Simulation summary

- tetragonal WFe<sub>5</sub> (P4/mmm): DFT (r2SCAN) magnetisation 1.85 T, spin polarisation at Fermi level -4 %
- monoclinic C<sub>13</sub>H<sub>15</sub>NOS<sub>2</sub> (P2<sub>1</sub>): r2SCAN+rVV10 nearest neighbours (C–H) 1.08 Å, nearest neighbours (C–O) 1.21 Å, nearest neighbours (C–N) 1.37 Å, nearest neighbours (C–C) 1.39 Å, nearest neighbours (C–S) 1.66 Å